Computed values

Q: What does PBEsol on r2SCAN geometries give for solute Ga atoms in TaN (tantalum nitride) (P-62m, no. 189) (rich limits set by the pure elements or spontaneous vacancies, ignoring other compounds) (remark: the same calculation in r2SCAN missed its lab check; may not be converged with the cell's size; this route is in doubt)?
A: The Ta-rich equilibrium activation enthalpy of diffusion via V_Ta, with its most stable site as the zero of energy is 7.62 eV and the equilibrium activation energy Q for diffusion via Ta vacancies in the N-rich limit, measured from its lowest-energy site is 4.93 eV.